{"compound": "Ag4Si2SeSTe4", "space_group": "Cm", "method": "LDA", "remark": "doubtful: it includes the strain energy of another functional's geometry", "ΔE_mix vs. Cmc21 Ag2SiSeTe2 and Cmc21 Ag2SiSTe2 [meV per atom]": 0.604}